First-principles data

| crystal | symmetry | case | method | result |
|---|---|---|---|---|
| GaTeBr | P$\bar{3}$m1 | - | DFT-HSE06 | calculated band gap 2.33 eV |
| RuCrSr$_{2}$O$_{6}$ | Cmc2$_{1}$ | transition: Curie | PBE force theorem | Curie-Weiss temperature by the force theorem -811 K; magnon bandwidth by the force theorem 249 meV |
| Rb2Hg3Se4 | Ibam | - | DFT-HSE06 | calculated least direct gap 2.21 eV |
| FeNa$_{2}$SiSe$_{4}$ | I$\bar{4}$ | - | DFT-HSE06 | calculated band gap 2.90 eV |
| chalcopyrite copper iron selenide | - | transition: Néel | r²SCAN linear response, Monte Carlo | Néel temperature by linear response 617 K |
| CuKF$_{6}$ | R$\bar{3}$ | - | DFT-r2SCAN | density 3.35 g/cm³; cohesive energy 2.88 eV/atom |
| La$_{3}$Na$_{5}$O$_{7}$ | I$\bar{4}$m2 | - | r²SCAN+rVV10 | density 4.44 g/cm³; cohesive energy 5.16 eV/atom |
| CuRh$_{9}$ | R$\bar{3}$m | - | DFT-r2SCAN | formation energy 0.01 eV/atom |